Calculated properties

crystal	space group	method	remark	result
Sc6Ru5In	Immm	r2SCAN	-	plasma frequency 4.06 eV; rms Fermi velocity ⟨v_F²⟩^(1/2) 5.40 ×10⁵ m/s; bulk resistivity × electron mean free path 16.9 ×10⁻¹⁶ Ω m²; ħω_p,min 3.74 eV; maximum plasma frequency 4.46 eV; ρ × λ (best axis) 14.2 ×10⁻¹⁶ Ω m²
La2MnNiGe4	Amm2	r2SCAN	-	number of electrons in occupied 3d states per Ni atom 8.9; nickel 3d band centre (filled states only, Fermi level at zero) -2.14 eV; number of electrons in occupied 4s states per Ge atom 1.4; germanium 4s band centre (filled states only, Fermi level at zero) -8.87 eV; number of electrons in occupied 4p states per Ge atom 2.9; germanium 4p band centre (filled states only, Fermi level at zero) -3.04 eV
Na3OS3V	Cmc21	r2SCAN	-	band gap pressure coefficient 2.3 meV/GPa; computed dE_g/d ln V -0.07 eV; computed dE_g^dir/d ln V -0.09 eV; B 30.1 GPa
FePtRh4	P4/mmm	r2SCAN	-	mean atomic volume 13.8 Å3/atom
BaLa2Rh9	R-3m	r2SCAN	-	average Bader volume per Ba atom 21.2 Å^3; average Bader volume per La atom 19.9 Å^3; average Bader volume per Rh atom 17.7 Å^3
Na2O7Pa2Pb	Imm2	r2SCAN shifted to the HSE06 gap	-	photon energy at which the direct absorption coefficient reaches 1 μm⁻¹ 5.12 eV; computed absorption threshold measured from the band-gap energy 0.23 eV; photon energy at which the direct absorption coefficient reaches 10 μm⁻¹ 5.47 eV; direct optical absorption coefficient α at λ = 589 nm 0.00 per μm; ideal solar cell efficiency for a 0.5 μm thick absorber with direct absorption only 0.0 %
Na2PaS6Sm2	C2/m	HSE06	4f levels left out	computed energy band gap 1.77 eV
AlCo2Fe	P4/mmm	r2SCAN	-	interband contribution to ε_2 at 0.5 eV 34; interband contribution to ε_2 at 0.75 eV 28; interband contribution to ε_2 at 1 eV 22; interband contribution to ε_2 at 1.25 eV 21; interband contribution to ε_2 at 1.5 eV 21; interband contribution to ε_2 at 2 eV 27